DFT results

We ran r2SCAN on RhLa₂Ge₃ (Pmm2) and found that its n(La 5d) per atom summed over filled states is 2.0, its centroid of the occupied La 5d PDOS (E_F = 0) is -2.37 eV, its n(La 4f) per atom summed over filled states is 0.2, its centroid of the occupied La 4f PDOS (E_F = 0) is -1.58 eV, its n(Rh 4d) per atom summed over filled states is 8.4 and its centroid of the occupied Rh 4d PDOS (E_F = 0) is -2.34 eV.